{"formula": "AlNi₂Y₆", "sg": "Immm", "xc": "DFT-r2SCAN", "resistivity times mean free path along worst axis [×10⁻¹⁶ Ω m²]": 40.1}
{"formula": "Mg₂Pt₃Si₅", "sg": "Cmc2₁", "xc": "DFT-r2SCAN", "resistivity times mean free path along worst axis [×10⁻¹⁶ Ω m²]": 59.1}
{"formula": "PtAu7Zn4", "sg": "P-1", "xc": "DFT-r2SCAN", "resistivity times mean free path along worst axis [×10⁻¹⁶ Ω m²]": 20.1}
{"formula": "Sr2Pd3Sn", "sg": "R-3m", "xc": "DFT-r2SCAN", "resistivity times mean free path along worst axis [×10⁻¹⁶ Ω m²]": 27.3}
{"formula": "Sr2Pd3PtSn4", "sg": "P-4m2", "xc": "DFT-r2SCAN", "resistivity times mean free path along worst axis [×10⁻¹⁶ Ω m²]": 40.1}
{"formula": "Al₃Fe₄Nb", "sg": "P4/mmm", "xc": "DFT-r2SCAN", "resistivity times mean free path along worst axis [×10⁻¹⁶ Ω m²]": 41.9}
{"formula": "La2GeAs", "sg": "Cmcm", "xc": "r2SCAN+rVV10", "resistivity times mean free path along worst axis [×10⁻¹⁶ Ω m²]": 57.8}
{"formula": "SrZn2Ga3", "sg": "P6/mmm", "xc": "DFT-r2SCAN", "resistivity times mean free path along worst axis [×10⁻¹⁶ Ω m²]": 10.5}
{"formula": "CaPdGe3", "sg": "P2/m", "xc": "DFT-r2SCAN", "resistivity times mean free path along worst axis [×10⁻¹⁶ Ω m²]": 49.8}
{"formula": "MgAuGa", "sg": "P-62m", "xc": "DFT-r2SCAN", "resistivity times mean free path along worst axis [×10⁻¹⁶ Ω m²]": 16.0}
{"formula": "Al₆Fe₅Mn", "sg": "Cmmm", "xc": "DFT-r2SCAN", "resistivity times mean free path along worst axis [×10⁻¹⁶ Ω m²]": 24.4, "spin polarisation of current [%]": -4}
{"formula": "Co₈FeSc₃", "sg": "R3m", "xc": "DFT-r2SCAN", "resistivity times mean free path along worst axis [×10⁻¹⁶ Ω m²]": 15.8, "spin polarisation of current [%]": 39}
{"formula": "AgLa₂Ni₃Sb₄", "sg": "P4̄m2", "xc": "DFT-r2SCAN", "resistivity times mean free path along worst axis [×10⁻¹⁶ Ω m²]": 33.6}
{"formula": "Al₂InLa₉", "sg": "P4/mmm", "xc": "DFT-r2SCAN", "resistivity times mean free path along worst axis [×10⁻¹⁶ Ω m²]": 15.3, "spin polarisation of current [%]": 1}
{"formula": "CrGaPd₁₄", "sg": "P4/mmm", "xc": "DFT-r2SCAN", "resistivity times mean free path along worst axis [×10⁻¹⁶ Ω m²]": 10.4, "spin polarisation of current [%]": 3}
{"formula": "CuPd₄Sb", "sg": "Cmmm", "xc": "DFT-r2SCAN", "resistivity times mean free path along worst axis [×10⁻¹⁶ Ω m²]": 11.7}
{"formula": "Cr₂GaW", "sg": "P4/mmm", "xc": "DFT-r2SCAN", "resistivity times mean free path along worst axis [×10⁻¹⁶ Ω m²]": 52.8, "spin polarisation of current [%]": -4}
{"formula": "GaPd₂Sc₄", "sg": "R3̄m", "xc": "DFT-r2SCAN", "resistivity times mean free path along worst axis [×10⁻¹⁶ Ω m²]": 20.7}
{"formula": "GeIrLaSi₂", "sg": "I4mm", "xc": "DFT-r2SCAN", "resistivity times mean free path along worst axis [×10⁻¹⁶ Ω m²]": 24.7}
{"formula": "NiPt3Ag2", "sg": "P-3m1", "xc": "DFT-r2SCAN", "resistivity times mean free path along worst axis [×10⁻¹⁶ Ω m²]": 13.6, "spin polarisation of current [%]": 8}
{"formula": "CrHf₂Rh", "sg": "P4/mmm", "xc": "DFT-r2SCAN", "resistivity times mean free path along worst axis [×10⁻¹⁶ Ω m²]": 30.6, "spin polarisation of current [%]": -19}
{"formula": "LaNi2Si3", "sg": "I4/mmm", "xc": "DFT-r2SCAN", "resistivity times mean free path along worst axis [×10⁻¹⁶ Ω m²]": 40.7}
{"formula": "As₃NbV₂", "sg": "Pmc2₁", "xc": "DFT-r2SCAN", "resistivity times mean free path along worst axis [×10⁻¹⁶ Ω m²]": 145}
{"formula": "Ca₂Mg₂Zn", "sg": "R3̄m", "xc": "DFT-r2SCAN", "resistivity times mean free path along worst axis [×10⁻¹⁶ Ω m²]": 20.2}
{"formula": "As₃Cs₃Ru₂", "sg": "P2₁/m", "xc": "r2SCAN+rVV10", "resistivity times mean free path along worst axis [×10⁻¹⁶ Ω m²]": 99.8}
{"formula": "P₂SSnTi₄", "sg": "P6̄m2", "xc": "DFT-r2SCAN", "resistivity times mean free path along worst axis [×10⁻¹⁶ Ω m²]": 28.2}
{"formula": "Al₇Ca₃Pt₄", "sg": "C2/m", "xc": "DFT-r2SCAN", "resistivity times mean free path along worst axis [×10⁻¹⁶ Ω m²]": 36.3}
{"formula": "Cu₄ScSi₂", "sg": "P4₂/mnm", "xc": "DFT-r2SCAN", "resistivity times mean free path along worst axis [×10⁻¹⁶ Ω m²]": 20.9}
{"formula": "Mg₃Pt₁₂Sc", "sg": "P4/mmm", "xc": "DFT-r2SCAN", "resistivity times mean free path along worst axis [×10⁻¹⁶ Ω m²]": 11.7}
{"formula": "Al₂Co", "sg": "P4/mmm", "xc": "DFT-r2SCAN", "resistivity times mean free path along worst axis [×10⁻¹⁶ Ω m²]": 17.3}
{"formula": "Au₃Ba₄Sr", "sg": "Cc", "xc": "DFT-r2SCAN", "resistivity times mean free path along worst axis [×10⁻¹⁶ Ω m²]": 71.0}
{"formula": "B₂CrRu₅Sc₂", "sg": "P4/mbm", "xc": "DFT-r2SCAN", "resistivity times mean free path along worst axis [×10⁻¹⁶ Ω m²]": 25.3}